InRh5S8 (F-43m) by r2SCAN meta-GGA => log moment slope with log volume 0.14, hydrostatic bulk modulus 115 GPa